Within PBEsol, a niobium atom occupying a vanadium lattice site (Nb_V) in VPd₂Cu (space group Fmmm, No. 69) (1 in every 8 substituted) is found to have a ΔE_sub of -0.36 eV.
Ba₂LaHfO₆ (space group C2/m, No. 12) was studied in PBEsol, where its DOS near EF (about ±0.4 eV) equals 0.833 states/eV per atom.
Within r²SCAN, a neutral antimony-site vacancy (VSb) in FrNa₂SbS₄ (space group I4̄2m, No. 121) (32-atom simulation cell) is found to have a total spin moment per cell of 1 Bohr magnetons and a highest spin magnetic moment among all atomic sites of 0.138 Bohr magnetons.
Within HSE06, the (100) surface plane of Zn₂Cr₃O₈ (space group C2/m, No. 12) (14.2-Å-thick slab) is found to have an ionisation energy of 7.03 eV.
A neutral aluminum-site vacancy (VAl) (site 1 of 2) in TaAl₂ (space group Pnma, No. 62) (24-atom simulation cell) was studied in HSE06, where its DOS near EF (about ±0.4 eV) equals 0.283 states/eV per atom.
The (101̄0) surface plane of Y₂Ir₃Ga (space group P6₃/mmc, No. 194) (9.5-Å-thick slab) was studied in PET-MAD-S 1.6 (machine-learned potential), where its surface energy σ equals 2.02 J/m^2.
CoRuAg3Cu3 (space group P2/m) was studied in PBEsol, where its formation energy per atom equals 0.28 eV atom⁻¹.
Within r²SCAN, Pb5S2SeTe2 (space group C2) is found to have a computed largest spacing between adjacent energy levels near the Fermi level of 0.657 eV and a computed occupied-unoccupied gap of 0.657 eV.
Within r²SCAN, neutral antisite tellurium on the titanium sublattice (TeTi) in Ti₄SnTe₈ (space group I4̄m2, No. 119) (26-atom simulation cell) is found to have a DOS near EF (about ±0.4 eV) of 0.519 states/eV per atom, a spin polarization around the Fermi energy of 25.80 %, a total spin moment per cell of 2.967 Bohr magnetons and a highest spin magnetic moment among all atomic sites of 1.012 Bohr magnetons.
Within WC, neutral antisite zirconium on the hafnium sublattice (ZrHf) in HfZrCr₄ (space group F4̄3m, No. 216) (24-atom simulation cell) is found to have a DOS near EF (about ±0.4 eV) of 0.829 states/eV per atom.
Si substituting for In (site 5 of 5) in In5GaAs3Sb3 (space group Pmm2) (1 in 10) was studied in r²SCAN, where its unit-cell parameter a equals 4.428 angstrom, its b-axis length equals 4.416 angstrom, its c-axis length equals 18.60 angstrom, its mean dopant–neighbour distance over the 4 closest atoms equals 2.523 angstrom and its relative variation of the volume per atom equals -1.461 %.
Within HSEsol, an ultrathin sheet of MgBrAt (space group C2/m, No. 12) (layer count 2) is found to have a computed energy gap of 3.66 eV.
Within PBEsol, Rb substituting for Ba in Ba2ThAg2Se5 (space group C2/m) (1 in 6) (remark: doubtful) is found to have a ΔE_sub of 2.68 eV.
Within r²SCAN, an arsenic atom occupying a gold lattice site (AsAu) in Pd₃AuTe₈ (space group C2/m, No. 12) (1 in every 4 substituted) is found to have a DOS near EF (about ±0.4 eV) of 0.467 states/eV per atom.
MgCuO₂ (space group Cmme, No. 67) was studied in PBEsol+DMFT, where its largest paramagnetic-state d-shell local moment at long times equals 0.869 Bohr magnetons and its maximum equal-time d-shell moment equals 0.939 Bohr magnetons.
Within HSE06, a neutral gallium-site vacancy (VGa) in GaAl₃Sb₄ (space group Pm, No. 6) (32-atom simulation cell) is found to have a computed largest spacing between adjacent energy levels near the Fermi level of 1.012 eV and a computed occupied-unoccupied gap of 0.000 eV.